Computed values

* orthorhombic Pmc2₁ MgZnO₂ with Cl at 1.3×10²¹ cm⁻³ on 3.12% of O sites, ordered alloy, periodic array of neutral dopants, site beside 2 Mg and 2 Zn, at the undoped r2SCAN lattice, site symmetry m, no spin-orbit coupling: HSE06 on r²SCAN geometries (remark: not checked against measurements; another form is close in energy, and other methods may prefer it) EF relative to the CB edge (undoped host, rigid bands, equal number of added electrons) 1.103 eV, density of states at the Fermi energy for a rigid-band model of the pristine host with equal electron density 2.2e+21 per eV per cm³
* single N atom inserted into amorphous W₂C, averaged over supercells, no ZPE correction: r²SCAN (remark: not checked against measurements; a most stable site has a host atom moved to another place, and a lower one may have been missed; the chain of hops may not join up in DFT; for H in metallic glasses such barriers are mostly above the measured ones; a learned potential made the glass) diffusion activation energy ED 2.70 eV
* magnesium and tungsten co-doped AlN, hexagonal BN-like polymorph with planarity enforced, 6.25% and 2.08% of cation sites respectively, cell and ions relaxed to zero stress, single Al₄₄Mg₃WN₄₈ SQS cell: r²SCAN+rVV10 effective coordination number around Al 4.7, mean interatomic distance from Al to its bonded neighbors 1.947 Å, effective coordination number around Mg 4.8, mean interatomic distance from Mg to its bonded neighbors 2.063 Å, effective coordination number around W 4.7, mean interatomic distance from W to its bonded neighbors 1.934 Å
* rutile MgF2 (P42/mnm), Be on Mg's site: DD-RSH-CAM zero-phonon energy for electron capture at a centre of charge +1 10.29 eV, relaxation energy for electron capture in charge state +1 2.40 eV, average phonon energy for electron capture in charge state +1 56 meV, lower bound on the Huang–Rhys factor S for electron capture in charge state +1 42.5, classical electron capture barrier for charge state +1 6.48 eV, peak emission energy Eem for electron capture at charge +1 (if radiative) 7.89 eV